First-principles data

Within r²SCAN+rVV10, Cu₄MgO₅ [#87] is found to have a net moment of 0.00 μB per atom.

Ba2RuO3 [Immm] was studied in r²SCAN, where its net moment equals 0.00 μB per atom.

Within r²SCAN, KHf₄Nb₈C₈Se₈ [#156] is found to have a net moment of 0.00 μB per atom.

Within r²SCAN+rVV10, ordered Cs₀.₅Na₀.₅Tl₃Sr₆O₈ [#156] is found to have a net moment of 0.00 μB per atom.

Within r²SCAN, Ta2O5 [I-4m2] is found to have a net moment of 0.00 μB per atom.

Within r²SCAN, TiTcSi [#189] is found to have a net moment of 0.00 μB per atom.

Ca₃LaN₃ [#194] was studied in r²SCAN, where its net moment equals 0.00 μB per atom.

CrW₂Mo₂O₁₅ [#2] was studied in r²SCAN+rVV10, where its net moment equals 0.00 μB per atom.

GdPaZr₆O₁₆ [#1] was studied in r²SCAN (remark: the magnetic order is undecided), where its net moment equals 0.29 μB per atom.

Within r²SCAN, HfNb2AlC2 [P63/mmc] is found to have a net moment of 0.00 μB per atom.

CsSc2Zr14Ga4Si10Sb2 [Cmmm] was studied in r²SCAN, where its net moment equals 0.00 μB per atom.

Within r²SCAN, NaGdI₄ [#10] is found to have a net moment of 0.00 μB per atom.

RbSc₂Ti₃N₆ [#156] was studied in r²SCAN, where its net moment equals 0.00 μB per atom.

RhZnP [#62] was studied in r²SCAN, where its net moment equals 0.00 μB per atom.

KGa₂AsS₂ [#115] was studied in r²SCAN+rVV10, where its net moment equals 0.00 μB per atom.

HgInS2 [R-3m] was studied in r²SCAN, where its net moment equals 0.00 μB per atom.